First-principles data

r2SCAN+rVV10 predicts that the reaction Si-N + CH3OH → Si-OCH3 + H-N of one molecule with one Si-N bond in hydrogenated amorphous silicon nitride (a-SiN:H, 20 at.% H, Si44N62H26 supercell) (at one 1.79 Å bond picked for a low transition state, with the attacked Si bonded to 1 H and 3 N, and the leaving N to 1 H and 2 Si at angles of 119° and 126° to the bond) (remark: the glass is a bond-switching model) has a theoretical electronic gap of the cell at k = 0 before the gas molecule enters of 4.42 eV, a theoretical zone-centre energy gap of the cell before the neighbouring molecule reacts of 4.33 eV, a theoretical zone-centre energy gap of the cell at the reaction's saddle point of 4.38 eV and a theoretical supercell band gap at Γ in the product state of 4.31 eV.
PBE0-D3(BJ) on r2SCAN+rVV10 geometries predicts that the reaction Si-O + H2 → Si-H + H-O of one molecule with one Si-O bond in BPSG dielectric containing three boron and two phosphorus atoms per 14 silicon atoms (represented by Si28B6P4O75) (at one 1.62 Å bond selected for low product energy, attacked Si coordinated by 4 O, leaving O by 1 B and 1 Si, Si–O–B angle 121°) (remark: the glass is a bond-switching model) has a theoretical electronic gap of the cell at k = 0 before the gas molecule enters of 7.81 eV, a theoretical zone-centre energy gap of the cell before the neighbouring molecule reacts of 7.50 eV, a theoretical zone-centre energy gap of the cell at the reaction's saddle point of 7.56 eV and a theoretical supercell band gap at Γ in the product state of 7.58 eV.
PBE0-D3(BJ) on r2SCAN+rVV10 geometries gives the reaction Si-O + HF → Si-F + H-O of one molecule with one Si-O bond in vitreous Hf2Si2O5N2 (single typical site: bond length 1.63 Å, Si under attack with 1 O and 3 N neighbors, departing O with 2 Si neighbors and a bond angle of 132°) (remark: a learned potential made the glass; the molecule splits at another bond first; the attacked bond doesn't fully break) a theoretical supercell band gap at Γ in the product state of 4.66 eV.
PBE0-D3(BJ) on r2SCAN+rVV10 geometries gives the reaction Si-N + H2S → Si-SH + H-N of one molecule with one Si-N bond in amorphous SiCN:H dielectric whose H atomic fraction is 39% (represented by Si36N22C28H54) (for one typical 1.73 Å bond joining the target Si (neighbors: 2 N, 2 C) to the leaving N (neighbors: 1 H, 2 Si, angles to this bond 121° and 123°)) (remark: the glass is a bond-switching model) a theoretical electronic gap of the cell at k = 0 before the gas molecule enters of 5.67 eV and a theoretical zone-centre energy gap of the cell before the neighbouring molecule reacts of 5.69 eV.